Calculated properties

crystal & space group & system & theory & remark & result \\
\hline
CdHgZn3S5 & R3m & +1.6% biaxial strain in the (0001) plane, other dimensions held & PET-OMat-S (machine-learned potential) & - & energy relative to the unstrained structure 4.745 meV/atom; mean in-plane stress σ∥ (positive = tensile) 2.015 GPa \\
RhCo intermetallic & P3m1 & +1.2% biaxial strain in the (0001) plane & MACE-MPA-0 (machine-learned potential) & - & energy relative to the unstrained structure 5.405 meV/atom; mean in-plane stress σ∥ (positive = tensile) 5.432 GPa \\
ordered Sn0.5Si0.5O2 & I41md & +2.4% biaxial strain in the (001) plane & MACE-MPA-0 (machine-learned potential) & - & energy relative to the unstrained structure 9.889 meV/atom; mean in-plane stress σ∥ (positive = tensile) 6.010 GPa \\
ordered GeS0.25Se1.75 & C2 & +1.5% biaxial strain in the (010) plane, other dimensions held & PET-OMat-S+D3(BJ) (machine-learned potential) & doubtful: it relaxed to a cell whose proportions differ from the given one's by over 8% & energy relative to the unstrained structure 2.322 meV/atom; mean in-plane stress σ∥ (positive = tensile) 0.921 GPa \\
GaAlNP & P3m1 & -3% uniaxial strain along [11-20] & DFT-PBEsol & - & energy relative to the unstrained structure 5.682 meV/atom; σ (uniaxial, tension positive) -4.083 GPa \\
PtNiSi2 & Pmc21 & -1.5% biaxial strain in the (100) plane & SevenNet-l3i5 (machine-learned potential) & - & energy relative to the unstrained structure 3.662 meV/atom; mean in-plane stress σ∥ (positive = tensile) -2.877 GPa \\
Co3Al2GeO8 & Imm2 & -2.25% uniaxial strain along [100], other dimensions held & rigid-ion Morse (force field) & - & energy relative to the unstrained structure 4.930 meV/atom; σ (uniaxial, tension positive) -7.301 GPa \\
double perovskite strontium magnesium tungstate & I4/m & -3% biaxial strain in the (001) plane, other dimensions held & PET-OMAD-S (machine-learned potential) & - & energy relative to the unstrained structure 23.26 meV/atom; mean in-plane stress σ∥ (positive = tensile) -10.93 GPa \\
SnGeSi2O8 & P1 & -2.4% biaxial strain in the (001) plane & PET-OMAD-S (machine-learned potential) & - & energy relative to the unstrained structure 1.739 meV/atom; mean in-plane stress σ∥ (positive = tensile) -0.770 GPa \\
Sr3ZrSn2O9 (strontium zirconium tin oxide) & Cmmm & +1% biaxial strain in the (010) plane & rigid-ion Morse (force field) & - & energy relative to the unstrained structure 2.660 meV/atom; mean in-plane stress σ∥ (positive = tensile) 3.045 GPa \\
LaLuF6 (lanthanum lutetium fluoride) & P2/m & +1.6% uniaxial strain along [010] & DFT-PBE & - & energy relative to the unstrained structure 0.943 meV/atom; σ (uniaxial, tension positive) 1.572 GPa \\
Ga2S2Te & I41md & +1.2% biaxial strain in the (001) plane & r²SCAN+D3(BJ) & - & energy relative to the unstrained structure 1.410 meV/atom; mean in-plane stress σ∥ (positive = tensile) 0.863 GPa \\